Computed values

[r2SCAN+rVV10] cubic Au3TaTe4 (space group P-43m): heat of formation = -0.20 eV atom⁻¹
[r2SCAN+U] tetragonal Cu8O16Sr7Y (space group I4/mmm): heat of formation = -2.06 eV atom⁻¹
[r2SCAN+rVV10] Y10CoAl3 (space group P63/mmc): heat of formation = -0.24 eV atom⁻¹
[r2SCAN+rVV10] Fe2P-type GePt2 (space group P-62m): heat of formation = -0.36 eV atom⁻¹
[r2SCAN+rVV10] monoclinic Ga6Se7 (space group P21/m): heat of formation = -0.51 eV atom⁻¹
[r2SCAN+rVV10] pyrite-type CdSe2 (space group Pa-3): heat of formation = -0.46 eV atom⁻¹
[DFT-HSE06] rhombohedral Ag2O6TeZr (space group R3): heat of formation = -1.45 eV atom⁻¹
[r2SCAN+rVV10] tetragonal In2SbSe (space group P4/mmm): heat of formation = -0.36 eV atom⁻¹
[r2SCAN+rVV10] Nb5Si2As (space group I4/mcm): heat of formation = -0.73 eV atom⁻¹
[DFT-HSE06] cubic CSi63 (space group P-43m), nonmagnetic calculation: heat of formation = 0.02 eV atom⁻¹
[DFT-HSE06] rhombohedral silicon oxide phosphate (space group R-3): heat of formation = -2.52 eV atom⁻¹
[r2SCAN+U+rVV10] monoclinic GaMoO3 (space group P21/m): heat of formation = -1.97 eV atom⁻¹